crystal  symmetry  system  functional  remark  result
CSi7  No. 12  -  r2SCAN  -  density of electronic states g(E) within roughly 0.4 eV on either side of the Fermi level 0.390 states/eV per atom
Pd5Ni7  -  (100) surface slab, ~12 Å slab cut parallel to {10-12} of the hexagonal parent structure, with Pt occupying the outermost Pd sites  r2SCAN  -  density of electronic states g(E) within roughly 0.2 eV on either side of the Fermi level 0.867 states/eV per atom; degree of spin polarisation around EF -69.14 %; highest spin magnetic moment among all atomic sites 1.097 Bohr magnetons
UO2F2  -  Se at the F position in a sheet, sublattice concentration 1/14  PBEsol+U  doubtful: the result may have an error that comes from the set-up or the analysis  conduction band minimum below the vacuum level 7.20 eV
MgSn2  No. 12  -  r2SCAN  doubtful: it includes the strain energy of another functional's geometry  formation energy per atom 0.05 eV atom⁻¹
anatase TiO2  I41/amd  Lu substituting for Ti, 1 in 10  rev-vdW-DF2+U  doubtful: the moment doesn't fit the electron count, so bands are partly filled on this k-mesh  total spin magnetic moment of the cell 0.891 Bohr magnetons; highest spin magnetic moment among all atomic sites 0.087 Bohr magnetons
MnCu3Te4  No. 215  neutral interstitial O atom, calculated in a cell of 32 atoms  r2SCAN  -  maximum host-atom displacement 0.107 Å
Cd2STe  Pmn21  (100) surface, 13.1 Å film  r2SCAN  -  conduction band minimum below the vacuum level 4.08 eV
L12 NbIr3  -  Sn at the Ir position, sublattice concentration 1/24  r2SCAN+SOC  doubtful: it includes the strain energy of another functional's geometry  substitution energy E_sub 1.63 eV
Ag7Al  No. 12  neutral Al-on-Ag antisite defect (next to 12 Ag), 32-atom supercell, Ag-rich conditions  PBEsol  doubtful  formation energy -0.09 eV
Al6C3N2  No. 166  Ti at the Al position (next to 1 N), sublattice concentration 1/24  r2SCAN  -  lattice constant a 3.265 Å; c lattice constant 40.26 Å; ⟨dNN⟩ at the dopant site 1.882 Å; atomic volume change ΔΩ/Ω0 0.528 %
Ba4Mg4Bi2SbAsH4  No. 6  -  PBEsol  -  shear sound speed (polycrystalline) 2.065 km/s; elastic Debye temperature θD 234.9 K; mh* (harmonic average over directions) 0.320 m_e
ZrCoSi  Pnma  Ge substituting for Si, 12.5% Ge  r2SCAN+SOC  -  density of electronic states g(E) within roughly 0.4 eV on either side of the Fermi level 0.656 states/eV per atom